Relaxed structures from a DFT study of an O vacancy near the interface of amorphous SiO2 on β-Ga2O3(-201)

They can include metastable forms and reference structures, such as a clean host or a free molecule. Learned potentials proposed many of the starting structures, and made any amorphous part.

A periodic cell (Ga60O156Si33), relaxed in r2SCAN:
249
Lattice="10.5862 0 0 0.3246 10.5813 0 0 0 27.0751" pbc="T T T"
Ga 4.066 6.818 0.317
Ga 7.96 0.581 0.364
Ga 10.23 2.886 0.637
Ga 1.73 4.753 0.694
O 9.744 1.105 0.838
O 3.479 5.152 0.872
O 5.79 7.162 0.909
O 8.017 9.384 0.893
O 1.386 3.026 1.141
O 8.948 6.552 1.07
O 2.03 0.336 1.22
Ga 6.343 8.83 1.316
O 10.738 8.886 1.262
O 6.908 1.63 1.403
O 2.996 7.991 1.38
O 4.08 2.368 1.477
O 6.264 4.467 1.462
O 5.098 10.101 1.505
O 9.035 3.86 1.568
O 0.797 5.971 1.685
Ga 4.528 4.074 2.222
Ga 0.116 0.071 2.275
Ga 5.284 1.198 2.33
Ga 7.411 3.223 2.298
Ga 6.553 6.095 2.334
Ga 9.005 8.437 2.258
Ga 2.441 2.08 2.411
Ga 1.44 7.54 2.43
Ga 3.49 9.599 2.406
Ga 9.66 5.45 2.544
O 7.172 7.984 2.975
O 0.757 1.505 3.325
O 1.676 9.305 3.326
O 9.492 10.036 3.259
O 2.954 3.656 3.416
O 5.05 5.663 3.393
O 10.017 7.277 3.417
O 3.457 0.726 3.457
O 5.753 2.856 3.451
O 7.926 5.304 3.454
O 6.33 0.084 3.629
O 8.499 2.262 3.649
O 10.683 4.363 3.733
O 4.506 8.529 3.667
O 2.284 6.521 3.784
Ga 8 0.587 4.162
Ga 10.194 2.665 4.202
Ga 1.811 4.802 4.226
Ga 4.011 6.863 4.251
Ga 6.167 9.026 4.254
Ga 1.498 9.417 5.215
Ga 3.376 0.915 5.3
Ga 5.561 3.061 5.255
Ga 7.742 5.208 5.295
Ga 9.893 7.313 5.279
O 0.987 7.763 5.848
O 5.056 1.392 5.872
O 7.245 3.538 5.865
O 9.43 5.642 5.898
O 3.171 9.821 5.851
O 0.009 0.029 6.005
O 7.85 0.702 6.042
O 6.544 6.406 6.007
O 8.678 8.5 5.979
O 2.212 2.12 6.068
O 10.05 2.797 6.072
O 4.402 4.239 6.061
O 1.635 4.9 6.089
O 3.81 7.018 6.093
O 5.975 9.15 6.076
Ga 2.041 6.654 7.049
Ga 9.344 10.03 7.027
Ga 6.058 0.341 7.114
Ga 0.653 1.546 7.084
Ga 8.264 2.443 7.071
Ga 2.856 3.642 7.085
Ga 10.469 4.53 7.106
Ga 5.024 5.775 7.074
Ga 7.157 7.91 7.096
Ga 4.193 8.781 7.111
O 9.457 1.207 8.093
O 1.058 3.298 8.144
O 3.237 5.394 8.069
O 0.518 6.066 8.142
O 5.4 7.53 8.082
O 2.646 8.16 8.122
O 7.576 9.658 8.072
O 4.816 10.338 8.108
O 6.74 1.855 8.163
O 8.907 3.937 8.164
O 10.369 8.936 8.221
O 1.663 0.47 8.317
O 6.053 4.71 8.313
O 8.204 6.796 8.28
O 3.877 2.602 8.36
Ga 9.893 7.266 8.801
Ga 1.469 9.373 8.833
Ga 5.561 3.043 8.945
Ga 7.733 5.131 8.913
Ga 3.341 0.93 8.962
Ga 9.299 1.324 9.945
Ga 3.085 5.477 9.885
Ga 5.193 7.67 9.943
Ga 7.393 9.795 9.944
Ga 0.875 3.422 10.019
O 6.926 8.069 10.377
O 9.12 10.22 10.386
O 4.749 5.961 10.457
O 0.377 1.754 10.568
O 2.563 3.864 10.582
O 9.763 7.308 10.654
O 4.117 8.938 10.65
O 1.263 9.337 10.665
O 5.945 0.34 10.818
O 3.122 1.151 10.773
O 5.575 3.203 10.802
O 7.586 5.18 10.789
O 10.234 4.552 10.864
O 2.065 6.592 10.986
O 8.272 2.26 11.294
Ga 7.878 7.038 11.614
Ga 10.173 9.161 11.616
Ga 0.285 6.165 11.708
Ga 2.63 8.443 11.744
Ga 5.732 4.895 11.768
Ga 1.441 0.75 11.916
Ga 6.403 1.81 11.97
Ga 3.532 2.759 11.957
Ga 8.713 4.092 12.004
Ga 4.64 10.44 11.958
O 8.573 8.647 12.428
O 10.346 0.159 12.63
O 6.29 6.468 12.616
O 4.121 4.423 12.727
O 2.89 10.058 12.68
O 4.742 1.575 12.782
Ga 2.897 5.751 12.814
O 0.655 7.87 12.827
O 1.909 2.325 12.906
O 8.943 5.957 12.91
Ga 9.092 1.379 13.025
O 1.209 5.134 12.988
O 3.585 7.377 12.996
O 6.924 3.707 13.168
O 5.642 9.338 13.18
O 7.436 0.716 13.363
O 9.669 3.082 13.377
Ga 7.417 9.485 13.551
Ga 0.838 3.509 13.803
Ga 5.311 7.597 13.752
Si 8.412 6.58 14.421
O 7.356 7.829 14.517
Si 0.584 7.86 14.479
Si 6.926 3.9 14.841
O 1.676 6.816 15.031
O 9.765 7.244 15.019
O 0.871 9.371 14.96
O 7.811 5.248 15.143
O 4.82 7.208 15.433
O 7.588 2.559 15.497
O 0.905 4.148 15.483
O 5.462 4.078 15.528
O 9.288 0.471 15.575
Si 1.559 5.519 16.023
Si 0.516 10.487 16.07
O 1.189 1.192 16.208
O 3.135 5.278 16.249
Si 8.095 1.296 16.368
O 3.348 2.779 16.455
Si 4.217 4.14 16.577
Si 4.845 7.984 16.8
O 6.886 0.327 16.858
O 3.884 9.319 16.867
Si 2.152 2.034 17.249
O 6.375 8.466 17.153
O 0.685 6.003 17.283
O 0.533 9.669 17.453
O 8.882 1.795 17.675
O 4.282 7.093 18.05
Si 6.754 9.789 17.985
O 4.719 4.478 18.102
O 2.975 1.035 18.192
O 8.063 4.214 18.238
O 1.318 2.979 18.281
Si 3.804 10.107 18.292
Si 10.724 6.313 18.756
O 5.369 10.162 18.801
Si 8.44 2.775 18.865
Si 4.91 5.891 18.912
O 9.112 6.487 18.861
Si 1.005 9.249 18.946
O 6.489 6.228 19.009
O 8.002 9.539 18.999
Si 7.891 5.499 19.22
O 2.596 9.45 19.18
O 0.763 7.694 19.262
O 7.091 2.205 19.57
Si 0.649 3.476 19.682
O 0.59 5.09 19.701
O 9.737 2.864 19.823
O 10.546 10.11 19.861
Si 8.994 9.79 20.265
O 4.26 5.89 20.396
O 7.909 4.925 20.732
Si 6.917 1.543 21.048
O 1.44 3.068 21.014
O 8.064 0.424 21.122
O 5.442 0.904 21.241
O 9.089 8.536 21.293
O 3.279 10.287 21.735
Si 4.362 5.579 21.992
O 7.282 2.691 22.123
Si 7.266 4.309 22.087
Si 4.12 0.804 22.168
O 5.706 4.707 22.221
O 3.506 2.276 22.266
Si 2.304 3.33 22.349
O 3.003 4.784 22.406
O 0.862 8.771 22.551
Si 9.798 8.627 22.754
Si 2.136 9.768 22.827
O 4.486 6.876 22.962
O 1.15 0.564 23.324
O 8.221 4.861 23.259
O 9.233 9.967 23.492
O 9.296 7.308 23.557
O 4.604 0.436 23.665
O 1.376 3.092 23.689
O 3.047 9.182 24.026
Si 8.239 6.208 24.152
O 6.709 6.657 24.264
Si 0.85 1.722 24.382
Si 5.188 7.158 24.427
O 9.855 1.589 24.718
Si 4.38 9.887 24.661
O 5.469 8.729 24.784
Si 8.944 0.22 24.874
O 7.623 0.69 25.649
O 8.68 5.823 25.641
O 4.246 6.595 25.601
O 1.58 1.457 25.826
O 9.89 9.691 25.907
O 4.027 10.546 26.101
O 0.223 7.224 26.313
O 1.774 9.39 26.322
Si 2.205 0.2 26.658
O 10.683 4.627 26.709
Si 0.348 8.78 26.685
Si 9.771 6.044 26.781

A periodic cell (Ga120O311Si66, charge +2), relaxed in HSE06:
497
Lattice="10.9108 10.5813 0 -10.2616 10.5813 0 0 0 27.0751" pbc="T T T"
Ga -6.472 6.816 0.282
Ga 3.985 6.835 0.392
Ga -2.27 11.19 0.369
Ga 8.263 11.215 0.493
Ga -0.348 2.893 0.674
Ga 1.721 4.768 0.704
Ga -0.035 13.505 0.68
Ga 2.031 15.394 0.673
O -0.489 11.713 0.839
O 3.788 15.769 0.839
O -0.85 1.121 0.892
O -4.77 7.182 0.903
O 5.739 7.199 0.87
O -2.538 9.417 0.901
O 7.986 9.415 0.902
O 3.462 5.16 0.952
O -8.024 10.937 1.014
O 1.734 13.634 1.041
O 1.401 3.036 1.131
O -1.653 6.539 1.075
O 2.461 10.871 1.155
O -1.356 17.215 1.192
O 0.404 19.566 1.244
O -7.57 8.02 1.302
Ga -4.206 8.843 1.301
O 0.167 8.889 1.282
Ga 6.311 8.853 1.316
O 2.967 8.02 1.434
O -5.434 10.139 1.385
O -3.311 12.264 1.384
O -4.318 4.492 1.49
O 7.224 12.242 1.53
O -6.13 12.996 1.454
O 4.427 12.986 1.495
O -3.981 15.094 1.468
O -1.546 3.86 1.604
O 5.102 10.139 1.559
O -1.205 14.506 1.593
O 1.088 16.647 1.629
O 0.789 5.984 1.691
Ga -5.713 14.682 2.239
Ga 4.856 14.695 2.233
Ga 0.03 0.073 2.338
Ga -4.022 6.121 2.344
Ga -1.575 8.469 2.283
Ga -7.064 9.651 2.264
Ga 0.44 10.666 2.28
Ga -4.94 11.81 2.27
Ga -7.778 12.669 2.347
Ga -2.835 13.856 2.305
Ga -3.708 16.716 2.329
Ga -1.292 19.018 2.285
Ga 3.483 9.636 2.435
Ga 5.59 11.817 2.402
Ga 2.776 12.708 2.367
Ga 7.734 13.849 2.362
Ga 1.815 18.162 2.392
Ga 1.42 7.551 2.468
Ga -0.918 5.454 2.552
Ga -0.6 16.09 2.619
O -3.403 8.015 2.968
O 7.126 8.009 2.971
O 1.092 12.141 3.248
O 0.773 1.506 3.279
O -8.917 9.339 3.266
O 1.67 9.346 3.344
O 9.431 10.042 3.296
O -1.089 10.068 3.258
O 2.973 3.639 3.417
O -5.541 5.719 3.381
O 5.055 5.703 3.388
O -0.555 7.298 3.42
O -6.793 11.313 3.384
O -4.475 13.467 3.441
O 3.261 14.292 3.371
O -2.652 5.323 3.47
O 3.77 11.36 3.474
O 6.066 13.492 3.503
O -2.342 15.912 3.479
O -0.251 17.892 3.459
O -6.074 8.577 3.589
O -3.918 10.697 3.58
O -1.73 12.873 3.639
O -2.069 2.276 3.689
O 0.12 4.364 3.732
O 4.485 8.557 3.693
O 6.629 10.696 3.693
O 0.463 14.978 3.726
O 2.285 6.52 3.795
O 2.626 17.139 3.751
Ga -2.258 11.208 4.146
Ga -0.362 2.667 4.2
Ga 1.836 4.79 4.221
Ga -6.567 6.929 4.237
Ga -4.433 9.075 4.221
Ga 8.297 11.202 4.206
Ga -0.04 13.28 4.194
Ga 2.166 15.429 4.249
Ga 4.006 6.883 4.255
Ga 6.142 9.05 4.275
Ga -9.051 9.426 5.187
Ga 1.54 9.436 5.235
Ga -6.855 11.511 5.236
Ga -4.662 13.653 5.247
Ga -2.81 5.218 5.314
Ga -0.649 7.316 5.286
Ga 3.73 11.53 5.321
Ga 5.908 13.668 5.309
Ga -2.494 15.811 5.315
Ga -0.332 17.917 5.318
O 1.027 7.78 5.849
O -7.373 9.838 5.796
O -5.177 11.975 5.828
O 1.359 18.364 5.844
O -3.309 3.552 5.888
O -1.116 5.647 5.893
O 3.208 9.852 5.869
O 5.405 11.997 5.909
O -2.981 14.131 5.86
O -0.8 16.235 5.899
O -4.004 6.407 6.031
O 6.59 6.425 6.044
O -1.855 8.502 5.991
O 8.723 8.514 6.034
O -4.572 9.162 6.045
O -10.212 10.611 6
O 0.379 10.631 6.014
O -2.375 11.292 6.023
O -0.491 2.798 6.071
O 1.679 4.902 6.085
O -6.741 7.047 6.085
O 3.847 7.031 6.098
O 6.005 9.161 6.101
O 8.199 11.297 6.08
O -8.002 12.702 6.053
O 2.577 12.734 6.1
O -0.166 13.398 6.066
O -5.81 14.829 6.064
O 4.75 14.846 6.104
O 2.003 15.514 6.105
Ga 2.083 6.665 7.046
Ga -1.201 10.04 7.007
Ga 9.391 10.043 7.045
Ga 0.701 1.55 7.063
Ga -2.289 2.456 7.087
Ga 2.9 3.647 7.064
Ga -0.072 4.534 7.101
Ga -5.538 5.803 7.095
Ga 5.062 5.793 7.072
Ga -3.39 7.922 7.077
Ga 7.195 7.934 7.127
Ga -6.365 8.81 7.091
Ga 4.234 8.803 7.128
Ga -4.172 10.936 7.088
Ga 1.019 12.149 7.084
Ga -1.959 13.043 7.059
Ga 3.211 14.264 7.131
Ga 0.242 15.139 7.115
Ga 2.402 17.267 7.083
Ga 6.413 10.946 7.151
O -1.09 1.216 8.09
O 1.102 3.302 8.137
O 3.281 5.403 8.059
O 0.556 6.082 8.123
O -5.144 7.564 8.073
O 5.435 7.55 8.102
O -7.903 8.216 8.105
O 2.681 8.179 8.113
O -2.972 9.675 8.055
O 7.603 9.685 8.106
O -5.736 10.358 8.078
O 4.842 10.362 8.131
O -0.767 11.809 8.078
O -3.49 12.448 8.124
O 3.592 16.023 8.122
O 0.859 16.681 8.131
O -1.637 3.954 8.159
O -0.182 8.959 8.231
O 7.094 12.466 8.19
O 1.419 13.913 8.165
O -1.319 14.535 8.162
O -4.498 4.734 8.336
O -2.343 6.814 8.284
O -8.561 11.071 8.314
O 2.012 11.077 8.342
O -4.165 15.313 8.315
O -2.009 17.407 8.315
O 0.153 19.544 8.266
O -6.341 13.2 8.351
O 4.235 13.21 8.395
Ga -0.65 7.28 8.786
Ga 1.51 9.386 8.829
Ga -0.32 17.874 8.848
Ga -2.811 5.147 8.907
Ga -9.07 9.4 8.87
Ga -6.88 11.53 8.936
Ga -4.652 13.639 8.915
Ga -2.487 15.737 8.903
Ga 3.693 11.538 8.977
Ga 5.917 13.656 8.974
Ga -1.229 1.317 9.928
Ga 3.162 5.453 9.866
Ga -5.31 7.685 9.928
Ga -3.117 9.796 9.92
Ga -0.884 11.913 9.916
Ga 0.931 3.403 10.008
Ga 5.259 7.679 9.961
Ga 7.439 9.811 9.973
Ga 1.286 14.029 10.039
Ga 3.45 16.131 9.97
O -3.585 8.08 10.391
O 6.984 8.086 10.409
O -1.404 10.243 10.404
O 9.164 10.238 10.424
O -5.769 5.995 10.473
O 4.809 5.967 10.462
O 0.418 1.75 10.583
O 2.616 3.852 10.569
O -0.752 7.303 10.646
O 0.753 12.369 10.587
O 2.959 14.491 10.62
O -6.383 8.911 10.695
O 4.192 8.94 10.691
O 1.332 9.314 10.665
O -0.417 17.902 10.707
O 1.659 20.007 10.712
O -2.945 5.191 10.793
O -4.246 10.908 10.799
O -7.081 11.702 10.758
O 3.49 11.759 10.793
O -4.595 13.792 10.768
O 5.948 13.814 10.838
O -2.589 15.786 10.785
O 2.376 17.355 10.832
O -0.286 4.546 10.856
O 6.333 10.929 10.881
O 2.153 6.566 10.989
O 0.111 15.169 10.952
O 8.659 12.844 11.282
O -1.918 12.865 11.26
Ga -2.635 7.03 11.606
Ga -0.334 9.16 11.606
Ga -2.3 17.633 11.627
Ga -0.029 19.751 11.633
Ga 0.361 6.153 11.677
Ga 0.812 16.785 11.722
Ga -7.859 8.37 11.77
Ga 2.704 8.456 11.762
Ga -4.464 15.481 11.755
Ga 6.081 15.528 11.767
Ga -5.886 10.429 11.941
Ga -8.756 11.254 11.89
Ga 1.842 11.358 11.927
Ga -3.807 12.391 11.908
Ga -6.687 13.319 11.941
Ga -1.807 4.097 11.987
Ga 4.701 10.452 11.989
Ga 6.775 12.421 12.011
Ga 3.916 13.381 11.979
Ga -1.473 14.731 11.99
O -1.917 8.626 12.441
O 8.638 8.654 12.459
O 6.352 6.474 12.621
O 0.156 10.752 12.621
O 4.175 4.412 12.681
Ga 2.961 5.746 12.731
O -4.211 6.466 12.672
O -7.61 10.004 12.692
O 2.946 10.072 12.691
O 10.736 10.729 12.683
O -5.451 12.155 12.743
O 0.736 7.845 12.816
O 5.108 12.171 12.803
O 4.567 14.989 12.813
O 1.973 2.28 12.876
O -1.591 5.947 12.905
Ga -1.11 11.991 12.885
Ga 9.479 11.979 12.925
O 2.286 12.936 12.931
O 1.036 18.486 12.9
O 1.272 5.136 12.981
O 3.634 7.369 13.026
O 1.74 15.762 13.047
O -1.268 16.553 12.951
O -6.898 7.294 13.066
O -3.286 14.332 13.121
O 5.68 9.343 13.235
O -4.851 9.367 13.185
O 7.377 14.219 13.188
O -2.741 11.317 13.33
O -0.841 3.082 13.358
O 7.849 11.308 13.391
O -0.557 13.682 13.353
Ga -3.075 9.503 13.509
Ga 7.462 9.503 13.544
Ga 3.448 16.244 13.508
Ga 0.92 3.489 13.745
Ga 5.363 7.583 13.769
Ga -5.174 7.655 13.79
Ga 1.18 14.134 13.751
Si -2.123 6.569 14.399
Si -1.818 17.178 14.426
O -3.164 7.836 14.541
Si 0.653 7.809 14.457
O 7.412 7.852 14.532
Si 0.916 18.48 14.531
Si -3.495 3.827 14.836
Si -3.33 14.534 14.767
O 0.912 9.331 14.94
O 1.752 6.785 15.041
O -0.759 7.22 14.99
O -2.701 5.227 15.142
O 2.019 17.446 15.099
O -0.46 17.813 15.081
O -2.44 15.852 15.153
O 1.272 19.915 15.167
O 1.133 4.068 15.446
O -2.683 13.188 15.443
O -4.813 14.69 15.414
O 4.938 7.091 15.465
O -5.741 7.5 15.523
O -0.961 11.027 15.547
O 5.928 14.538 15.514
O 1.155 14.764 15.482
O 8.083 13.094 15.552
O 3.569 15.748 15.578
O 9.707 10.905 15.855
Si 1.942 16.069 15.938
Si 1.62 5.488 16.023
Si 0.545 10.48 15.988
O 1.513 11.792 16.114
O 1.252 1.244 16.247
Si -9.926 10.481 16.254
Si -2.099 11.951 16.265
O 3.628 13.383 16.381
Si 4.578 14.681 16.355
O 3.157 5.301 16.496
Si 8.502 11.828 16.468
O -6.809 13.387 16.517
Si 4.313 4.181 16.573
Si 4.967 7.867 16.83
Si -5.721 8.163 16.938
O 3.955 9.159 16.869
O 7.242 10.909 16.922
O -3.274 11.072 16.951
O 0.563 5.952 17.148
Si 2.15 2.184 17.242
O 6.471 8.432 17.151
O -6.695 9.487 17.157
Si 2.504 12.547 17.166
O -4.226 8.669 17.377
O 0.591 9.751 17.411
O 1.487 16.464 17.423
O -1.212 12.594 17.472
O 1.325 20.366 17.709
O -1.688 1.753 17.804
O 4.795 15.177 17.886
Si 6.784 9.757 17.995
O 3.355 11.519 18.029
O -5.193 15.022 18.008
O -6.338 7.186 18.087
Si -3.746 10.015 18.102
O 1.279 3.144 18.222
O -2.428 4.212 18.236
O 4.528 7.007 18.16
Si 3.861 10.02 18.237
O -1.728 15.102 18.212
O -7.378 11.797 18.319
O 1.689 13.438 18.299
Si -6.63 10.426 18.447
Si -0.016 6.379 18.568
Si -1.612 13.588 18.609
O -1.622 6.628 18.681
O 5.394 10.124 18.792
Si 5.154 16.465 18.824
Si 0.85 16.894 18.827
Si -2.125 2.789 18.931
Si 5.185 5.772 18.945
O -4.172 6.099 18.886
Si 1.084 9.228 18.85
O -5.086 10.55 18.931
O -0.736 17.297 18.901
Si -2.709 5.524 19.146
O 0.728 7.696 19.072
O 2.659 9.391 19.138
O 7.973 9.458 19.06
O -2.514 9.768 19.113
O -3.504 16.792 19.123
Si 1.503 19.807 19.201
Si -1.992 16.331 19.275
O 1.65 18.216 19.314
Si 0.581 3.632 19.61
O 0.3 5.2 19.587
O 7.398 12.881 19.622
O -2.754 13.066 19.637
O -7.683 9.785 19.708
Si 1.196 13.978 19.726
O 0.114 10.086 19.83
O -0.419 13.35 19.849
O 1.054 15.579 19.762
O -0.815 2.852 19.878
O 0.212 20.361 19.966
Si -1.415 9.844 20.288
O 4.538 16.368 20.316
O 4.5 5.512 20.396
Si 8.893 9.695 20.362
O -2.641 5.015 20.682
O -1.819 15.778 20.781
O 1.476 3.528 20.918
Si -1.746 12.716 20.874
O 8.511 11.088 21.039
Si 7.316 12.159 21.081
O 1.89 13.474 21.052
O -1.69 11.189 21.159
O -1.511 8.618 21.313
O 5.882 11.448 21.313
O -7.738 11.885 21.292
Si -7.62 10.307 21.41
O 8.683 8.559 21.51
O -8.825 9.269 21.683
O 3.36 10.223 21.693
Si 4.634 4.943 21.923
Si 4.724 16.051 21.909
Si 2.347 2.774 22
Si -3.245 4.339 22.031
O 7.739 13.304 22.13
O -4.074 15.069 22.05
Si -2.481 15.12 22.109
O 6.079 15.208 22.091
O 3.718 3.613 22.169
Si 4.557 11.239 22.224
O -1.913 13.586 22.165
O 3.395 15.233 22.349
O 0.869 8.771 22.425
O 3.944 12.71 22.426
Si 2.752 13.769 22.42
O -6.516 10.122 22.57
Si 2.158 9.725 22.733
Si -0.747 8.647 22.759
O -6.057 6.744 22.879
O 4.284 6.07 23.035
Si 8.948 8.679 23.118
O -2.353 4.928 23.22
O 1.525 11.122 23.214
Si 1.643 19.705 23.254
O 1.533 2.604 23.399
O -1.872 15.798 23.396
O 0.271 18.913 23.368
O -1.216 7.318 23.538
O -1.264 9.985 23.522
O 8.64 10.195 23.582
O -9.346 10.687 23.632
O 5.033 10.684 23.661
O 1.792 13.6 23.723
O 2.973 9.033 23.926
O -7.973 8.551 24.01
O -2.202 18.255 23.977
Si -2.302 6.254 24.136
Si -6.679 9.561 24.132
O -3.799 6.807 24.201
Si 0.738 1.546 24.332
Si -5.363 7.136 24.322
O 5.322 8.21 24.44
O -5.34 8.761 24.41
Si 1.348 12.186 24.401
O -0.859 1.681 24.523
Si 4.826 6.648 24.483
Si -2.489 16.764 24.532
Si 4.393 9.507 24.561
O -4.045 16.441 24.72
O -0.204 12.08 24.833
Si -1.223 10.785 24.927
Si 9.053 11.01 24.918
O -6.884 10.593 25.378
O -1.906 5.838 25.622
O -6.204 6.599 25.566
O -2.539 11.337 25.639
O 3.771 6.549 25.675
O 2.252 11.858 25.704
O 1.362 1.508 25.833
O 9.787 9.861 25.838
O 7.882 11.565 25.828
O -0.714 9.63 25.948
O -1.775 16.431 25.896
O 4.146 10.074 26.067
O 0.213 7.192 26.336
O 1.765 9.314 26.291
O -8.942 9.422 26.267
O 0.32 17.941 26.294
Si -8.11 10.797 26.463
Si 2.694 10.586 26.626
O 0.073 4.614 26.727
Si 0.351 8.737 26.715
O 0.382 15.31 26.717
Si 0.513 19.489 26.668
Si -0.835 6.026 26.797
Si -0.551 16.696 26.892
